Calculated properties

A neutral Sb vacancy in Li2TaSbO6 in R3 (40-atom cell) was studied in DFT-PBEsol, where its calculated largest eigenvalue gap in the neighborhood of the Fermi level equals 1.985 eV and its calculated energy gap between occupied and unoccupied states equals 0.000 eV.
Within rVV10, the neutral antimony self-interstitial (Sb_i) in MnSb2Se4 in P-1, No. 2 (28-atom supercell) (remark: not the ground state; doubtful: the cell, or its vacuum, may be too small for this result) is found to have a largest displacement of a host atom of 2.184 angstrom.
Within HSE06@PBE, an isolated sheet of CdMoO6Te in P-42_1m, No. 113 (number of layers: 2) is found to have an ionization potential (IP) of 8.95 eV.
As3P in R-3m was studied in PBE+D3(BJ), where its ΔHf equals 0.03 eV/atom.
Al2AsP(010) in Cm, No. 8 (thickness t = 7.9 Å) was studied in HSE06+D4, where its calculated energy gap equals 1.97 eV.
Within WC, the (110) surface of SnS2 in I-42d (7.8 Å film) is found to have an ionization potential (IP) of 6.37 eV. In the lab, SnS2 (P-3m1) shows an ionisation energy of 6.44 eV (single crystal, 300 K, slight surface contamination, possible band bending, XPS).
Within DFT-PBEsol, a neutral zinc monovacancy (V_Zn) (site 3 of 5) in CdZn5S6 (cadmium zinc sulfide) in P3m1, No. 156 (48-atom supercell) is found to have an average nearest-neighbor outward relaxation at the defect site of -0.056 angstrom and a largest displacement of a host atom of 0.155 angstrom.
The (11-20) face of NaSnN (sodium tin nitride) in P6_3mc, No. 186 (thickness t = 5.0 Å) was studied in DFT-HSE06, where its calculated energy gap equals 1.00 eV.
Within DFT-PBE, a slab model of the (0001) surface of In (film thickness ~14 Å) (remark: doubtful) is found to have a thickness excluding van der Waals radii of 11.00 angstrom.
AuCu2Sn in Cmcm was studied in PET-OMAD-S (machine-learned potential), where its atomic volume equals 15.5 Å³ per atom.
Within DFT-PBE, Ta3Nb2CrN6 (tantalum niobium chromium nitride) in P3, No. 143 is found to have a total magnetic moment per atom of 0.10 μB per atom.
The (111) face of Sr2FeH6 (strontium iron hydride) in Fm-3m, No. 225 (thickness t = 8.6 Å) was studied in DFT-PBEsol (remark: doubtful), where its E_surf equals 0.54 J/m².
Within revPBE, GeSi14Sn in Amm2, No. 38 is found to have a hole eff. mass (directional harmonic avg.) of 0.206 m_e.
Within r2SCAN+SOC, a substitutional cadmium atom (Cd_La) in fcc La in Fm-3m, No. 225 (1 in every 27 substituted) is found to have an electronic density of states near the Fermi level (within about 0.4 eV) of 1.562 states/eV per atom.
Within PBE+D3, an isolated sheet of SnHgSe2 (tin mercury selenide) in Cm, No. 8 (number of layers: 4) is found to have an ionization potential (IP) of 5.38 eV.
The (010) surface of YSc5N6 in Cmmm (20.4 Å film) was studied in DFT-PBEsol, where its work function φ equals 3.88 eV.